Simulation summary

compound, space group, measured, method, result
MnPt2Co9, P-3m1, -, DFT (PBEsol), ρ 11.88 g/cm³; average distance from each atom to its closest neighbor 2.494 Å; cell length a 5.047 Å; cell length c 6.181 Å; average nearest-neighbor distance at the 12-coordinate Co site 2.524 Å
tetragonal Pt6ZnSi, P4/mmm, -, DFT (PBE), ρ 17.52 g/cm³; average distance from each atom to its closest neighbor 2.751 Å; cell length a 5.534 Å; cell length c 3.912 Å; average nearest-neighbor distance at the 12-coordinate Si site 2.758 Å
Mg3Hg, Pm-3m, -, DFT (PBEsol), ρ 5.497 g/cm³; average distance from each atom to its closest neighbor 3.080 Å; cell length a 4.355 Å; average nearest-neighbor distance at the 12-coordinate Mg site 3.080 Å
orthorhombic NbWO5, Pmmm, -, DFT (PBEsol), ρ 6.305 g/cm³; average distance from each atom to its closest neighbor 1.914 Å; cell length a 3.822 Å; lattice parameter b 3.864 Å; cell length c 12.72 Å
B2 ZrPt, -, a = 3.31 Å, DFT (PBE), ρ 12.63 g/cm³; average distance from each atom to its closest neighbor 2.902 Å; cell length a 3.351 Å; average nearest-neighbor distance at the 8-coordinate Zr site 2.902 Å
tetragonal LaNi2Si2, I4/mmm, "a = 4.111, c = 9.69 Å (BaAl4 type)", DFT (PBE), ρ 6.310 g/cm³; average distance from each atom to its closest neighbor 2.517 Å; cell length a 4.121 Å; cell length c 9.683 Å; average nearest-neighbor distance at the 4-coordinate Ni site 2.352 Å
Ag2TaNbO6, R-3, -, DFT (PBEsol), ρ 8.137 g/cm³; average distance from each atom to its closest neighbor 2.064 Å; cell length a 5.473 Å; cell length c 13.82 Å; average nearest-neighbor distance at the 3-coordinate Ag site 2.358 Å
In3AlSb4, Pm, -, r2SCAN meta-GGA, ρ 5.291 g/cm³; average distance from each atom to its closest neighbor 2.757 Å; cell length a 7.499 Å; lattice parameter b 4.557 Å; cell length c 7.885 Å; angle β between the conventional lattice vectors a and c 90.01 degrees